compound  space group  case  theory  result
AlCdSbSe  R3m, #160  temperature: 300  Boltzmann equation in PET-MAD, on a structure that the potential relaxed and DFT didn't  κC/(κP + κC) at 300 K (phonon BTE, ML potential) 0.74 %; MLIP-BTE ratio of four-phonon to total scattering for heat-conducting modes at T = 300 K 19.3 %; κ-weighted median phonon MFP (MLIP, BTE, 300 K) 61.6 nm; κL along a at 300 K (MLIP, BTE) 8.37 W/(m K); MLIP-BTE κl ∥ b at 300 K 8.37 W/(m K); phonon thermal conductivity along the c axis at 300 K from the BTE with an ML potential 6.25 W/(m K)
In13K3As10  R3m, #160  -  r2SCAN+rVV10  G 21 GPa; modulus of elasticity 54 GPa